LaPt in Cmcm
functional: TASK
remark: not checked against measurements
ρ₀λ product along a (constant mean free path approximation): 11.2 ×10⁻¹⁶ Ω m²
resistivity–mean free path product for transport along b, constant-λ approximation: 15.0 ×10⁻¹⁶ Ω m²
ρ₀λ product along c (constant mean free path approximation): 8.46 ×10⁻¹⁶ Ω m²
orientation-averaged ρ₀λ figure of merit in the constant-mean-free-path approximation: 11.0 ×10⁻¹⁶ Ω m²

OH/H-terminated Ge(100)-(2×1) (one of each per dimer, all OH on the same side of the dimer row), band of the bend of OH bonded to Ge (mixed with the rock of CH3 bonded to N; one mode per cell) at the reacting site after the step O-H* + Hf(NMe2)4 → O-Hf(NMe2)3* + HNMe2, cell covering 1.3 square nanometres
functional: DFT-PBEsol
remark: not checked against measurements; the product may have lower forms
I$_{IR}$ per cell (E ⊥ surface): 35 km/mol

the gas-phase dissociation SnCl3(OSiH3) → SnCl2(OSiH3) + Cl
functional: PBE0-D3(BJ)//ωB97X-D3(BJ)
remark: not checked against measurements
bond dissociation energy (BDE) at 0 K: 3.53 eV

the reaction SiHI2* → SiHI* + I* on Si-terminated TiSi(210) (axes b < c < a)
functional: optB88-vdW//rev-vdW-DF2
remark: not checked against measurements; a bond is so stretched that an adsorbate may be little more than its pieces
reaction energy E$_{rxn}$, non-interacting separate adsorbates: 0.00 eV

the gas-phase abstraction ScCl3 + SiCl3 → ScCl2 + SiCl4
functional: PW6B95-D3(BJ)//ωB97X-D3(BJ)
remark: the same calculation in ωB97M-V missed its lab check on transition metals' reaction enthalpies
molar reaction enthalpy Δ$_{r}$H at T = 298 K: 46.2 kJ/mol

AuCu$_{3}$ in Pm$\bar{3}$m, γ-line for a rigid shift of 1/2[1$\bar{1}$0] on the (111) plane, interplanar spacing at the slip plane 2.22 Å, 3% tensile strain normal to the slip plane, work against the constant normal stress included
functional: PBEsol on r2SCAN geometries
remark: not checked against measurements
unstable stacking energy, atoms relaxed laterally as well as along the fault normal: 238 mJ/m²

Nb-doped β-Ga$_{2}$O$_{3}$ (C2/m, 4.17% of Ga sites substituted, 1.6×10²¹ cm⁻³), r2SCAN cell dimensions of the dopant-free crystal, periodic neutral dopants on 6-coordinate sites with O ligands, local point group m, spin-orbit effects excluded
functional: HSE06 on r2SCAN geometries
remark: not checked against measurements; dopant states pin the Fermi level, so the carrier count is an estimate
VBM energy of the doped crystal relative to the pristine VBM, after alignment at the host cores: -0.011 eV
spectral weight retained by the valence band edge: 96 %
Nb contribution to the valence band maximum: 0.1 %
spin splitting at the top of the valence band (E$_{minority}$ − E$_{majority}$): 0.016 eV
conduction-band shift ΔE$_{c}$ relative to the undoped crystal, aligned at the host cores: 0.150 eV
remaining spectral weight at the bottom of the conduction band: 86 %

CH$_{3}$CH$_{2}$C adsorbed on tetragonal MoSi$_{2}$(110) with mixed Mo/Si termination
functional: RPBE//rev-vdW-DF2
remark: the same calculation in rev-vdW-DF2 missed its lab check
E$_{f}$ (vs. CH$_{4}$(g), H$_{2}$(g)): 2.40 eV

Mn-doped Co(0001) with 0.25 ML Mn substituted in the surface layer
functional: r2SCAN+rVV10
remark: the added element's arrangement is assumed
electron work function: 4.47 eV

tetragonal (P42/nmc) HfO2 with Dy on 6.25% of the cation sites and compensating vacancies on 1.56% of the O sites, stress-free, one quasi-random Hf30Dy2O63 cell
functional: DFT (r2SCAN)
remark: not checked against measurements; the tetragonal cell is distorted, and is tetragonal only on average; the atoms moved further after the cell was relaxed, which leaves some stress
shortest pseudocubic lattice parameter: 5.085 Å
b$_{pc}$ (a$_{pc}$ ≤ b$_{pc}$ ≤ c$_{pc}$): 5.094 Å
length of the longest pseudocubic cell edge: 5.186 Å

GaAl7N8 in Cm, interstitial Si, an ordered alloy
functional: hybrid DFT (HSE06)
nearest-neighbour Si–N distance, charge state +4: 1.72 Å
nearest-neighbour Si–N distance, charge state +2: 1.78 Å
nearest-neighbour Si–N distance, charge state 0: 1.78 Å
nearest-neighbour Si–N distance, charge state -1: 1.70 Å
nearest-neighbour Si–N distance, charge state -2: 1.78 Å

t-phase Hf$_{0.5}$Zr$_{0.5}$O$_{2}$ (space group P42/nmc) with 6.25 cation% Ti, -3% biaxial strain relative to the polar phase's (111) plane, lowest-energy orientation for this phase, one Hf$_{15}$Zr$_{15}$Ti$_{2}$O$_{64}$ SQS cell
functional: DFT (r2SCAN)
remark: not checked against measurements; the tetragonal cell is distorted, and is tetragonal only on average
mean electronic dielectric constant: 4.84

layer of F adatoms on the Si-terminated (10$\bar{1}$2) surface of TaSi$_{2}$, 1.53 nm² of surface per periodic cell
functional: RPBE//rev-vdW-DF2
remark: not checked against measurements; the surface itself rearranges; may be far too high, as forms that rebuild the surface were set aside
E$_{f}$ per adsorbate at 15.7 nm⁻² (average, referenced to F$_{2}$(g)): -3.50 eV
E$_{f}$ per adsorbate at 19.6 nm⁻² (average, referenced to F$_{2}$(g)): -3.43 eV

amorphous In-Ga-Zn-O (In:Ga:Zn = 1:1:2), Ga atom (bonded to 4 O; 3.75 Å from the defect) at interstitial H (charge -1; as a hydroxyl; nearest metals Zn at 2.4 Å, Zn at 2.5 Å, Zn at 2.6 Å, In at 2.8 Å and Zn at 3.1 Å)
functional: DFT (r2SCAN)
remark: such values missed their lab check; a learned potential made the glass; it may ionize in a larger cell; metals trap two of the electrons, and in HSE06 such forms are almost never as stable as charge +1
⁷¹Ga quadrupole coupling constant (C_Q): -17.5 MHz
EFG asymmetry parameter η: 0.41

diamond cubic Si in Fd-3m, In on Si's site, net spin 1 μB at charge 0 and 0 μB at charge -1
functional: hybrid DFT (HSE06)
remark: depends on the cell's size; such values missed their lab check
E(q = 0, R$_{eq}$ of q = -1) − E(q = 0, R$_{eq}$ of q = 0): 0.03 eV
Huang–Rhys factor for lattice relaxation after the charge-state change -1 → 0, evaluated in charge state 0: 1.3
ħΩ (charge 0, 0/-1 configuration coordinate): 22 meV
E(q = -1, R$_{eq}$ of q = 0) − E(q = -1, R$_{eq}$ of q = -1): 0.05 eV
Huang–Rhys factor for lattice relaxation after the charge-state change 0 → -1, evaluated in charge state -1: 1.7
ħΩ (charge -1, 0/-1 configuration coordinate): 28 meV

BPd$_{3}$ in Pnma
functional: rev-vdW-DF2
remark: not checked against measurements; counts from a falsely ferromagnetic state of an element
ΔG$_{f}$(200 °C), harmonic approximation: -0.280 eV per atom
ΔG$_{f}$(300 °C), harmonic approximation: -0.283 eV per atom
ΔG$_{f}$(400 °C), harmonic approximation: -0.287 eV per atom

amorphous In-Ga-Zn-O (In:Ga:Zn = 1:2:1), O atom (bonded to 2 Ga and 1 Zn at 1.84 to 1.98 Å), pristine, quenched model 2
functional: LAK on r2SCAN geometries
remark: such values missed their lab check; a learned potential made the glass
oxygen-17 quadrupolar coupling C_Q: 4.79 MHz

clean Si$_{0.5}$Ge$_{0.5}$(100)-p(2×2) with buckled dimers and adsorbed XeF$_{2}$, coverage 0.82 per nm², reacted: split into Xe (unbound) and 2 × F (on Si), 2 Xe-F bonds opened
functional: ωB97M-V//r2SCAN+rVV10
remark: the same calculation in r2SCAN+rVV10 missed its lab check; one random arrangement of the alloy
E$_{ads}$ for reactive adsorption from the gas phase (negative if exothermic): -8.52 eV

an adlayer of atomic F on Co/Si-terminated CoSi2(110), 1.21 nm² cell
functional: rev-vdW-DF2
work function at a coverage of 0.8 per nm²: 5.24 eV
mean Bader partial charge summed over each adsorbate, at 0.8 adsorbates per square nanometer: -0.87 e
work function at a coverage of 2.5 per nm²: 5.49 eV
mean Bader partial charge summed over each adsorbate, at 2.5 adsorbates per square nanometer: -0.87 e

Ge (Fd-3m) with Al on 3.12% of the Ge sites (1.4×10²¹ cm⁻³), periodic array of neutral dopants, at the undoped r2SCAN lattice, no spin-orbit coupling, conduction band edge taken at L
functional: LAK on r2SCAN geometries
remark: not checked against measurements
VBM energy of the doped crystal relative to the pristine VBM, after alignment at the host cores: 0.137 eV
spectral weight retained by the valence band edge: 97 %
Al contribution to the valence band maximum: 2.5 %
conduction-band shift ΔE$_{c}$ relative to the undoped crystal, aligned at the host cores: 0.129 eV
remaining spectral weight at the bottom of the conduction band: 94 %
Al contribution to the conduction band minimum: 1.1 %

an adatom of Fe on free-standing monolayer 2H-MoS2
functional: hybrid DFT (HSE06)
remark: a hybrid suits the metal reservoir poorly; not checked against measurements
formation energy of the neutral defect relative to bulk bcc Fe: 2.50 eV

wet-etch step in which HF in water breaks the B-N bond of the SiBN cluster model B(OH)$_{2}$-NHSiH$_{3}$, 1 M etchant, 3 more waters treated explicitly, associative channel
functional: ωB97M-V/C-PCM//B3LYP-D4
remark: this method missed its lab check
G$_{rel}$ of the reactant complex (RC) at 25 °C, with the infinitely separated reactants set to zero: 24.2 kJ/mol
G(TS1) − G(separated reactants) for B–F bond formation with H transfer at 25 °C: 80.4 kJ/mol
ΔG of the first intermediate (adduct) vs. separated reactants at 25 °C: 56.7 kJ/mol
free energy of the second transition state (2 hydrogen transfers) with respect to the isolated reactants at 25 °C: 59.4 kJ/mol
G$_{rel}$ of intermediate 2 (adduct, 25 °C, reference: reactants at infinite separation): -1.0 kJ/mol
TS3 free energy vs. free reactants (B-N bond rupture, 25 °C): 10.9 kJ/mol

Σ11 (441)/(-2-25)[1-10] asymmetric tilt grain boundary in bcc Mo
functional: DFT (r2SCAN)
remark: not checked against measurements
work of separation into two free surfaces: 4.30 J m⁻²

Al(110) surface carrying 8.9 adsorbed fluorine atoms per nm², with no termination before adsorption, removal of one surface atom as AlF(g), simulation cell with a 0.90 nm² cross-section parallel to the surface
functional: RPBE//r2SCAN+rVV10
remark: not checked against measurements; a rebuilt layer, which a real surface needn't reach; an upper bound
ΔE$_{rem}$ (minimum over sites found, any ligands supplied by the surface): 2.04 eV

amorphous SiOCN with 11% H (modelled as Si40O40N18C10H14), reaction Si-N + NH3 → Si-NH2 + H-N of one molecule with one Si-N bond, at one 1.75 Å bond picked for a low transition state and for a low product, with the attacked Si bonded to 2 O and 2 N, and the leaving N to 3 Si at angles of 125° and 126° to the bond
functional: transition-state theory on r2SCAN+rVV10
remark: not checked against measurements; the glass is a bond-switching model; may be several orders of magnitude too high; no tunnelling or back reaction
log₁₀ of the elementary-step rate constant in s⁻¹ once the molecule has reached the bond, at 25 °C: -6.8
log₁₀ k$_{eff}$ (effective rate per bond in s⁻¹, equilibrium with 1 bar gas, 25 °C): -6.8

H$_{3}$O⁺-assisted cleavage of the Si–N bond of Si(NHSiH$_{3}$)$_{3}$-NH$_{2}$ (a Si3N4 model cluster) by HF in water, associative mechanism, 3 additional explicit waters, preformed etchant complex at 1 mol/L
functional: r2SCAN-D4/SMD//B3LYP-D4
remark: this method missed its lab check
ΔG of the product complex vs. separated reactants (25 °C): -104.0 kJ/mol

SiO$_{2}$/Si(001) (model 3), O atom (bonded to 2 Si at 1.61 to 1.68 Å with an angle of 134°; 3.3 Å from the defect's centre; 0.8 Å into the amorphous SiO2 from the interface) at a Si dangling bond (backed by three Si) (charge -1; 0.6 Å into the Si from the interface) in a stack
functional: hybrid DFT (HSE06)
remark: one small model of the interface
IAO-derived net atomic charge q(O) in the ground state: -0.90 e

perovskite SrSnO3, (001) film at -2% biaxial strain, space group P21/m, pseudocubic axes a ≤ b
functional: DFT-PBEsol
remark: the same calculation in r2SCAN+rVV10 missed its lab check; r2SCAN+rVV10 missed a lab check of how strain shifts anatase's soft mode
wavenumber of the soft transverse optical phonon polarised along a: 154 cm⁻¹
ω$_{soft}$ (E ∥ b): 147 cm⁻¹
soft-mode frequency (E ∥ c): 206 cm⁻¹
proportion of the ionic dielectric response along a arising from the soft phonon: 0.21
fractional soft-mode contribution to ε$_{ion}$ along b: 0.30
relative weight of the soft mode in the phonon part of the permittivity (E ∥ c): 0.13

Cu2O(100) with 5.6 bridging OH per nm² (a model of copper's native oxide), reaction Hacac → acac* + H* (by O-H scission; Hacac = acetylacetone (enol)), 1.43 nm² cell, gas at 10 Pa
functional: transition-state theory on HSE06-D3(BJ)//r2SCAN+rVV10
remark: r2SCAN+rVV10 missed its lab check on sticking probabilities; the product can fall back, so it assumes a further step that takes 1 s; with estimated vibrations
lg(r$_{net}$ / s⁻¹) per site, competing pathways excluded, T = 150 °C: -3.3
lg(r$_{net}$ / s⁻¹) per site, competing pathways excluded, T = 250 °C: -5.1
lg(r$_{net}$ / s⁻¹) per site, competing pathways excluded, T = 350 °C: -6.5
lg(r$_{net}$ / s⁻¹) per site, competing pathways excluded, T = 450 °C: -7.4

the aqueous cleavage of the Si-N bond of Si(NHSiH3)(OH)2-NHSiH3 (a cluster model of silicon nitride) by OH⁻, 3 further explicit waters, etchant at 1 mol/L, an alternative to the lowest path found, associative path
functional: LC-ωPBE-D3(BJ)/SMD//B3LYP-D4
remark: this method missed its lab check; ωB97M-V's Si-N barriers are far below those from measured etch rates
Gibbs free energy barrier at 25 °C (largest rise from the reactants or any preceding minimum): 68.9 kJ/mol

an extra Mo atom in amorphous TiSi, relaxed from the largest voids, mean over sites
functional: RPBE on r2SCAN geometries
remark: the same calculation in r2SCAN missed its lab check; a learned potential made the glass; other atoms move most in some hops; some hops end in hardly any well; single hops understate the barrier to diffusion
E$_{m}$ of the easiest single hop: 1.44 eV
dissolution energy at the saddle point of the lowest-barrier hop, relative to bulk Mo: 1.51 eV

gas-phase dissociative electron attachment e⁻ + NsBu2 → CH3CH2CH(CH3)NC(CH3)CH2CH3 + H⁻, parent molecule: di-sec-butylaminyl radical
functional: r2SCAN-D4//ωB97X-D3(BJ)
remark: not checked against measurements
thermodynamic threshold (T = 0 K): 0.68 eV